DFT results

## rhombohedral silver bismuth diselenide (space group R-3m)
r²SCAN, of the electrons alone, at long wavelengths results
double refraction: 0.459
refractive index n: 4.376